DFT results

- BuPO3H2 adsorbed on bare Cu(111), molecular adsorbate, areal density 0.67 nm⁻²: rev-vdW-DF2 shortest O(adsorbate)-Cu(surface) bond length 2.06 Å